Computed values

Task: estimate the r2SCAN+rVV10 result for Si2H6 adsorbed on fluorinated monoclinic HfO2(001) with 7.6 bridging F per nm² (molecular adsorbate, areal density 0.95 nm⁻²) (remark: one of several forms of this termination; the surface is metastable, as it has a lower form).
Answer: closest bonding distance of adsorbate H to surface Hf 2.24 Å, largest change in Si–H bond distance upon adsorption 0.021 Å and largest adsorption-induced change in Si-Si bond length 0.005 Å